Computed values

We ran PBEsol, harmonic on SmCo2Si2 (I4/mmm) and found that its lowest Γ-point optical phonon frequency (PBEsol, negative if imaginary) is 155 cm⁻¹, its PBEsol maximum zone-center phonon frequency without the nonanalytic term is 399 cm⁻¹, its min ω$_{ph}$(q) over cell-doubling q (PBEsol, < 0 if imaginary) is 105 cm⁻¹, its PBEsol minimum phonon frequency ω$_{min}$ (negative if imaginary, otherwise set to 0) is 0 cm⁻¹, its PBEsol highest phonon frequency ω$_{max}$ is 399 cm⁻¹ and its PBEsol mean phonon frequency ⟨ω⟩ is 251 cm⁻¹.

When rhombohedral GdBiS$_{3}$ (#161) is calculated with r²SCAN+rVV10, the mass per unit volume is 5.78 g/cm3, the E$_{compound}$ − E$_{competing}$ phases is 60 meV/atom and the atomization energy per atom is 4.58 eV atom⁻¹.

When Ra2Pt (P63mc) is calculated with r2SCAN meta-GGA, the E$_{form}$ is -0.64 eV atom⁻¹.

When orthorhombic TlLa$_{2}$CuS$_{4}$ (#63) (temperature: 300) is calculated with Boltzmann equation in PET-MAD, on a structure that the potential relaxed and DFT didn't, the average phonon thermal conductivity at 300 K from Boltzmann transport with an ML potential is 0.77 W/m-K, the lattice contribution to the thermal conductivity at 300 K, maximum over all directions (Boltzmann transport, machine-learnt potential) is 1.05 W/m-K, the lowest principal lattice thermal conductivity (LTC) at 300 K from a phonon BTE calculation with a machine learning potential (MLP) is 0.45 W/m-K, the MLIP-based Boltzmann-transport lattice thermal conductivity anisotropy (highest/lowest direction) at 300 K is 2.32, the κ$_{L}$,avg (300 K, isotopically pure, BTE, MLIP) is 0.77 W/m-K and the MLIP-BTE average phonon linewidth normalized by frequency at 300 K is 5.6 %.

When monoclinic RbBrClF (#11) is calculated with r²SCAN+rVV10, the calculated bandgap energy is 2.90 eV.

When ZrAuGa (F-43m) is calculated with r²SCAN, of the electrons alone, the refractive index n is 4.434 and the birefringence magnitude is 0.000.

We ran PET-MAD, harmonic (on a structure that the potential relaxed and DFT didn't) on rhombohedral Na$_{2}$BiCuBr$_{6}$ (#146) and found that its lowest zone-center optical phonon frequency (MLIP, imaginary shown as negative) is 38 cm⁻¹, its MLIP highest zone-center phonon frequency without the non-analytical correction is 194 cm⁻¹, its minimum phonon frequency over cell-doubling q-points with a machine-learned interatomic potential (negative values denote imaginary frequencies) is 21 cm⁻¹, its wavenumber of the largest imaginary mode from a machine-learned force field (written as negative, 0 if absent) is 0 cm⁻¹, its highest phonon frequency from a machine-learned interatomic potential is 199 cm⁻¹ and its average phonon frequency from a machine-learning interatomic potential is 101 cm⁻¹.

We ran r2SCAN meta-GGA on tetragonal Li$_{3}$MgPd$_{2}$Si$_{2}$ (#115) and found that its minimum ħω_p over polarizations is 6.78 eV, its solar absorptance α$_{s}$ (flat surface) is 24 %, its LSPR quality factor −ε′/ε″ (λ = 633 nm) is 4.33, its R at 633 nm is 87 % and its visible light transmittance of a film 10 nm thick is 78 %.